DFT results

r²SCAN+rVV10 predicts that AuSe$_{2}$O$_{5}$ (C2/c) (remark: without LO-TO splitting) has a highest zone-center phonon of 805 cm-1.